Computed values

| compound | system | theory | remark | BE(Hf 4f7/2) relative to E$_{vac}$ of the surface prior to adsorption (single-line experimental calibration) [eV] |
|---|---|---|---|---|
| amorphous HfO$_2$ surface with OH at an areal density of 6.7 nm⁻² | surface Hf atom (bonded to 6 O, and to I of the adsorbate; 3.3 Å below the adsorbate-free surface's top heavy atom) beside intact adsorbed EtI, surface concentration Γ = 0.84 nm⁻² | PBEsol ΔSCF on r2SCAN+rVV10 geometries | its lab check passed, but had no case like this; one small patch, and a learned potential made the glass; its calibration, in a metal, may not carry over; less sure for a transition metal in a compound | 20.40 |
| hydroxylated α-cristobalite SiO$_2$(101) (single silanols, 4.9 OH/nm²) | Hf atom (in C6H16HfN2; bonded to 2 N, and to 2 O of the surface) of the adsorbed product of the step O-H* + O-Hf(NEtMe)3* → (O)2Hf(NEtMe)2* + HNEtMe (earlier: Hf(NEtMe)4 binds at O-H and loses NEtMe as HNEtMe), surface concentration Γ = 0.61 nm⁻² | PBEsol ΔSCF on r2SCAN+rVV10 geometries | its lab check passed, but had no case like this; its calibration, in a metal, may not carry over; the product may have lower forms; less sure for a transition metal in a compound | 21.46 |